Calculated properties

Crystal & Space group & Case & Theory & Remark & Result \\
\hline
CuAl2 & I4/mcm, tetragonal & (310) slab, outer planes as cut: Al/Al/Cu2/Al at depths of 0.0/0.1/0.4/0.6 Å, axes: 6.0 × 6.0 × 4.9 Å & r2SCAN+rVV10//rev-vdW-DF2 & not checked against measurements & E_vac − EF 4.54 eV \\
F_O in amorphous In-Zn oxide (In:Zn = 1:3) & - & fourfold oxygen site, bonds before substitution 1.97, 1.99 and 2.06 Å to Zn and 2.22 Å to In, εF at the CBM, ½F2 and ½O2 as references & r²SCAN & a learned potential made the glass; not checked against measurements; one site in one model; in a larger cell the conduction band may take its electrons & energy of formation for charge state -1 2.80 eV \\
gas-phase dissociation SbH2(OiPr)⁺ → SbH(OiPr) + H⁺ & - & - & ωB97M-V//ωB97X-D3(BJ) & not checked against measurements; the ion is at best metastable & dissociation energy (T = 0 K) 7.39 eV \\
amorphous multicomponent oxide with In, Ga and Zn cations in a mole ratio of 1:3:6 & - & Zn atom (bonded to 4 O; 3.63 Å from the defect) at interstitial H (charge -1; as H on metal; nearest metals Ga at 1.6 Å, Ga at 2.3 Å, Zn at 2.6 Å, Zn at 3.1 Å and Zn at 3.3 Å) & r²SCAN & such values missed their lab check; a learned potential made the glass; usually not the lowest form at this charge & electric quadrupole interaction constant C_Q(⁶⁷Zn) -16.7 MHz; electric field gradient asymmetry parameter 0.28 \\
α-quartz GeO2 & P3121, trigonal & Fe replacing Ge & r2SCAN with HSE06 band edges & this method missed its lab check on levels & zero-phonon transition energy for hole capture by the q = -1 defect 2.92 eV; Franck–Condon shift for hole capture at charge -1 0.99 eV; mean phonon energy of the q → q + 1 hole-capture transition with q = -1 70 meV; HR factor S, lower limit (h⁺ capture, charge state -1) 14.1; ΔEb (classical, nonradiative hole capture, q = -1) 0.95 eV; full width at half maximum of the emission band at 300 K for hole capture at charge -1 0.66 eV \\
hydroxyl-covered (0001) face of alpha-Al2O3 with 15.3 bridged OH groups/nm² & - & band of the torsion of OH bonded to Mo (mixed with the bend of OH bonded to two Al; one mode per cell) at the reacting site after the step O-MoF5* + H2O → O-MoF4(OH)* + HF (earlier: MoF6 binds at O-H and loses F as HF), cell covering 1.4 square nanometres & rev-vdW-DF2 & such values missed their lab check in r2SCAN+rVV10; the product may have lower forms; less sure, as it couples to atoms that were held & harmonic wavenumber 534 1/cm \\
N at the Σ3 (112)[1-10] symmetric tilt grain boundary (coherent twin) in bcc Mo & - & interstitial, 8.22 solute atoms per nm² & r2SCAN + Landauer transport & this method missed its lab check on pure metals' clean boundaries & increase in resistance-area product over the clean boundary 0.438 fΩ m²; specific resistance 1.09 fΩ m²; mean electron reflection probability 56.7 %; Landauer conductance per unit area 0.5192 ×10¹⁵ S/m² \\
Al & Fm-3m, cubic & substitutional-interstitial Ti-H pair (Ti on the Al site), supercell of 108 sites, pair distance 4.32 Å, 1 shared host neighbour, H with 4 neighbouring Al & r²SCAN & not checked against measurements; may not be converged with the k-mesh & binding energy (positive for attraction) -0.017 eV \\